- Bi2In6Ba (P4/mmm): r2SCAN+rVV10 average volume per atom 30 Å3/atom